Simulation summary

With r²SCAN+rVV10, we obtain for a loss peak (mostly the scissor of NH2 bonded to two Hf) in the infrared difference spectrum (after less before, reacting groups only, field normal to the surface, 20 cm-1 line width) of the step N-H* + HfCl4 → N-HfCl3* + HCl on amine-functionalized monoclinic HfO₂(001) (3.8 bridging NH₂ per nm², 3.8 bridging OH per nm²) (cell covering 1.1 square nanometres) (remark: not checked against measurements; the product may have lower forms) an equivalent single-line IR intensity of the bleach (peak-height basis, per cell) of 53 km/mol. Calculations on a loss peak (mostly the antisymmetric Ge-H stretch of GeH2 bonded to two Ge) in the infrared difference spectrum (after less before, reacting groups only, field normal to the surface, 20 cm-1 line width) of the step H* + H* → H2(g) (with both atoms from the first of two neighbouring top atoms that aren't dimerised (GeH-H and GeH-H); each site atom also has an outer H) on H-covered Ge(001)-2×1 (2.6 nm² cell) with r²SCAN+rVV10 (remark: not checked against measurements; the product may have lower forms) yield an equivalent single-line IR intensity of the bleach (peak-height basis, per cell) of 19 km/mol. With r²SCAN+rVV10, we obtain for a loss peak (mostly the Si-H stretch of SiH bonded to three Si) in the infrared difference spectrum (after less before, reacting groups only, field normal to the surface, 20 cm-1 line width) of the step Cl* + H* → HCl(g) (at two top atoms that face each other across a trough (Ge-Cl and Ge-H)) on Si(110) surface with all other sites capped by H (cell covering 1.3 square nanometres) (remark: not checked against measurements; the product may have lower forms) an equivalent single-line IR intensity of the bleach (peak-height basis, per cell) of 5.2 km/mol.